Simulation summary

Task: estimate the LDA result for C₅Si₄Ta (space group No. 156).
Answer: average DOS within approximately ±0.2 eV of the Fermi level 0.289 states/eV per atom

Task: estimate the r2SCAN+SOC result for Zr4BN3 (space group Pm-3m) (at 6 GPa).
Answer: atomic volume 12.3 Å3/atom

Q: What does HSEsol give for YIrGe2 (space group Cmcm) (at 9 GPa) (remark: doubtful: the cell may not be fully relaxed)?
A: The atomic volume is 17.7 Å3/atom.

Task: estimate the optB88-vdW result for Mg₄Sn₃ (space group No. 71) (at 1.5 GPa).
Answer: average DOS within approximately ±0.2 eV of the Fermi level 0.392 states/eV per atom

Q: What does LDA give for MgSe2 (space group P63/mmc) (remark: doubtful: the cell's symmetry or starting geometry may have kept it from a lower structure)?
A: The heat of formation is -0.34 eV atom⁻¹.

Task: estimate the r²SCAN result for Ni₂PdSi₆ (space group No. 139).
Answer: average DOS within approximately ±0.2 eV of the Fermi level 0.287 states/eV per atom

Task: estimate the HISS result for AgFePd₃ (space group No. 63).
Answer: net magnetic moment μ 0.80 μB/atom

Q: What does PET-OMat-S (machine-learned potential) give for Sr2Rh2Pd (space group Immm) (remark: without LO-TO splitting)?
A: The highest-frequency Γ mode without LO–TO splitting is 237 1/cm.